First-principles data

Within r2SCAN with independent particles and r2SCAN's gap, hexagonal SrGaSbO (P63mc) is found to have an ion-clamped dielectric constant within the independent-particle approximation (IPA) of 8.42 and a spread in the absorption edge across light polarizations of 1.28 eV.